* InAlP2 (space group P-4m2), Pt atom occupying an In lattice site (Pt_In): G0W0 from r²SCAN + r²SCAN relaxation energies (remark: spin-orbit coupling matters here, and is left out; less sure for a partly filled d or f shell; not converged with the cell's size; not checked against measurements) (+1/0) charge transition level above the VBM 0.57 eV
* amorphous 2:3:1 indium-gallium-zinc oxide, O atom (neighbours Ga at 1.90 Å (which has 4 O), Ga at 1.90 Å (4 O), Zn at 2.00 Å (4 O), Zn at 2.15 Å (4 O)), defect-free, quenched sample 8, 1 eV broadening, energy scale calibrated to ZnO's measured peak: r²SCAN with half a core hole (remark: such values missed their lab check; a learned potential made the glass) O K-edge absorption threshold (taken at a cross-section of 0.25 Mb) 533.22 eV, centroid energy of the O K-edge absorption spectrum between 528 and 548 eV 539.13 eV, position of the 1st of 2 absorption peaks at the O K edge 535.9 eV, O K-edge NEXAFS peak energy (2nd peak out of 2) 540.9 eV
* the gas-phase ligand exchange SnH2Cl2 + BH3 → SnH3Cl + BH2Cl: ωB97X-D3(BJ) ΔS‡ (298 K, 1 bar, singlet path, vs. separated reactants) -144.4 J/(mol K), ΔZPE‡ (singlet, relative to separated reactants) 12.4 kJ mol⁻¹
* W on Hf's site near the interface of monoclinic HfO2(001) on amorphous SiO2, 1.1 Å into the monoclinic HfO2 from interface 2, at a site bonded to 7 O: TASK (remark: one site in one model; the same calculation in HSE06 missed its lab check) effective Hubbard correlation energy U of the defect at charge +1 0.04 eV, effective Hubbard correlation energy U of the defect at charge 0 0.95 eV
* rutile titania, Ru atom occupying a Ti lattice site (Ru_Ti), charge +1, spin 3/2, about D2h symmetry, nucleus: Ru with 6 O at 1.92 to 1.96 Å, part of the defect and with the most spin: HSE06 hybrid DFT (remark: not checked against measurements) ¹⁰¹Ru quadrupole coupling constant CQ -28.6 MHz, EFG asymmetry parameter η 0.22
* CH3OH* + Cl* → CH3O* + HCl* on Mo(321) predosed to 7.2 Cl per nm², 1.11 nm² cell: RPBE//rev-vdW-DF2 (remark: the barrier may be too high, as the path starts above the reactants' lowest state) Ea relative to separately adsorbed reactants 1.18 eV, reverse barrier height, Eb,rev, from products at infinite separation on the surface 0.55 eV
* initially bare hexagonal La2O3(0001) after adsorption of 5.8 HCl per nm², reaction HCl(g) → HCl(surface, split or whole), 1.20 nm² cell: RPBE//r²SCAN+rVV10 (remark: not checked against measurements; a rebuilt layer, which a real surface needn't reach) ΔEr averaged over coverage from 0 to this value -1.42 eV, mean reaction energy between 3.3 nm⁻² and this coverage -1.41 eV
* monoclinic zirconium dioxide, Ge atom occupying a Zr lattice site next to a N atom occupying an O lattice site (Ge_Zr–N_O), charge +1, on the O site with 3 Zr at 2.05 to 2.16 Å, atom: Zr with 6 O at 2.03 to 2.30 Å and 1 N at 2.26 Å, 2.3 Å from the defect: HSE06 ΔSCF on r²SCAN geometries (remark: such values missed their lab check, which had only other elements) Zr 3d XPS chemical shift relative to the defect-free host 0.11 eV
* corundum (aluminum oxide), C atom occupying an Al lattice site next to a C atom occupying an Al lattice site (C_Al–C_Al), charge +4, Ci symmetry, local vibrational mode: the 6th highest of 6, mostly of atoms other than the defect's C and C: r2SCAN meta-GGA (remark: its lab check passed, but had no case like this) harmonic vibrational frequency shift on substituting ¹³C for both ¹²C atoms of the defect -1.4 cm⁻¹
* AlAs (F-43m) with Se on 1.56% of the As sites (3.4×10²⁰ cm⁻³), periodic array of neutral dopants, at the undoped r2SCAN lattice, no spin-orbit coupling: r2SCAN meta-GGA (remark: not checked against measurements) valence-band shift ΔEv relative to the undoped crystal, aligned at the host cores -0.023 eV, VBM spectral weight 98 %, Se-projected weight of the valence-band edge 0.4 %, shift of the conduction band minimum on doping, referenced to the host atomic cores -0.028 eV, fraction of spectral weight preserved at the conduction band edge 99 %, selenium character of the conduction band edge 1.7 %
* tetragonal germania, As atom occupying a Ge lattice site (As_Ge), net spin 1 μB at charge 0 and 0 μB at charge -1: HSE06 hybrid DFT (remark: one charge is never the lowest (negative U); such values missed their lab check) relaxation energy in charge state 0, from the equilibrium geometry of charge state -1 1.16 eV, Huang–Rhys factor on the q = 0 potential energy surface, starting from the q = -1 structure 18, effective phonon energy at charge 0, 0/-1 configuration coordinate 60 meV, effective phonon energy at charge -1, 0/-1 configuration coordinate 64 meV, free-to-bound emission linewidth at 0 K (hole capture in charge state -1) 0.67 eV
* elementary step Ru(hfac)* + H* → Ru* + Hhfac* on the Ru(0001) surface, Hhfac: hexafluoroacetylacetone (enol), hfac: hexafluoroacetylacetonate: harmonic transition-state theory on r²SCAN+rVV10//rev-vdW-DF2 (remark: the same calculation in rev-vdW-DF2 missed its lab check on barriers; the barrier may be far too high, as the path may not begin at the reactant's lowest pose; an earlier saddle may be higher) base-10 logarithm of the per-site forward rate constant in s⁻¹ at 200 °C and unit coverages -3.3, base-10 logarithm of the per-site forward rate constant in s⁻¹ at 300 °C and unit coverages -0.3, base-10 logarithm of the per-site forward rate constant in s⁻¹ at 400 °C and unit coverages 1.8, log10(k_rev/s⁻¹) at 300 °C, per site at unit coverages 4.7
* baddeleyite-type hafnia, Ca atom occupying a Hf lattice site next to Li at an interstitial site (Ca_Hf–Li_i), charge 0, spin 1/2, about C1 symmetry, nucleus: O with 3 Hf at 2.11 to 2.15 Å and 1 O at 2.29 Å, 2.29 Å from the atom with the most spin: r²SCAN on HSE06 geometries (remark: this charge is never the stable one; in a test radical the isotropic part was over 25% off the all-electron value) ¹⁷O hyperfine coupling (Axx + Ayy + Azz)/3 -72.2 MHz, electron–nuclear dipolar coupling constant T for ¹⁷O (A∥ = A_iso + 2T) -61.4 MHz
* tetragonal PbTiO3 (space group P4mm), Pd on Ti's site: HSE06 hybrid DFT ZPL of the conduction-band-to-defect transition (initial charge state -1) 1.96 eV, relaxation energy for electron capture in charge state -1 1.26 eV, average phonon energy ⟨ħω⟩ for electron trapping at a defect of charge -1 54 meV, lower bound on the Huang–Rhys factor S for electron capture in charge state -1 23.5, classical barrier height Eb for radiationless electron capture at defect charge -1 0.10 eV, peak photon energy emitted if electron capture by the -1 charge state is radiative 0.71 eV
* Si(100)-(2×1), with one NH2 and one H on each dimer, and every NH2 on the same side of the row, Si atom (in SiH3; bonded to 3 H, and to N of the surface) of reacted Si2H6 (split into H5NSi (with NH2 from the slab, with no bond to the surface) and SiH3 (on Si)), coverage 0.85 per nm²: r²SCAN ΔSCF on r²SCAN+rVV10 geometries (remark: its lab check passed, but had no case like this; other products may be lower) Si 2p3/2 binding energy (referenced to the vacuum level of the adsorbate-free surface, calibrated to one measured line) 105.41 eV, ΔBE(Si 2p3/2) vs. the substrate peak 2.16 eV, initial-state contribution to the substrate-referenced silicon 2p3/2 binding-energy shift -0.15 eV, final-state contribution to the Si 2p3/2 core-level shift relative to the substrate peak 2.31 eV
* SiO2 film on the Si(110) substrate, O atom (bonded to 2 Si at 1.60 to 1.65 Å with an angle of 159°; 2.9 Å from the defect's centre; 0.4 Å into the amorphous SiO2 from the interface) at interstitial H (charge -1; 1.1 Å into the amorphous SiO2 from the interface) in a stack: PBEsol ΔSCF on HSE06 geometries (remark: atoms' shifts narrowly missed their lab check; one small model of the interface) O 1s BE shift (reference: mean peak position inside the amorphous SiO2, defect absent) -1.41 eV, initial-state contribution to the O 1s core-level shift relative to the mean line position inside defect-free amorphous SiO2 -0.37 eV, O 1s binding energy shift arising from final-state effects, relative to the average line inside the amorphous SiO2 in the absence of the defect -1.04 eV